{"formula": "BaBiS2F", "sg": "P4/nmm", "xc": "r2SCAN meta-GGA", "electron effective mass m* [mₑ]": 0.20}
{"formula": "LiFeCl4", "sg": "I-4", "xc": "r2SCAN meta-GGA", "electron effective mass m* [mₑ]": 6.41}
{"formula": "CuS2C2O6F6", "sg": "P-1", "case": "nanosheet, 2 monolayers", "xc": "HSE06+D3(BJ)", "remark": "doubtful", "electron effective mass m* [mₑ]": 4.91}
{"formula": "nickelous chloride", "sg": "P6_3mc", "case": "nanosheet, 1 monolayer", "xc": "r2SCAN+rVV10", "remark": "doubtful", "electron effective mass m* [mₑ]": 1.40}
{"formula": "SrPb4Se5", "sg": "Immm", "xc": "r2SCAN meta-GGA", "remark": "doubtful", "electron effective mass m* [mₑ]": 0.36}
{"formula": "Al2TeSe4", "sg": "I4/m", "xc": "HSEsol", "remark": "doubtful", "electron effective mass m* [mₑ]": 0.64}
{"formula": "NaLiZnTe2", "sg": "P3m1", "xc": "DFT (PBEsol)", "electron effective mass m* [mₑ]": 0.11}
{"formula": "La2Ni2O5", "sg": "P4_2/m", "xc": "r2SCAN meta-GGA", "electron effective mass m* [mₑ]": 2.12}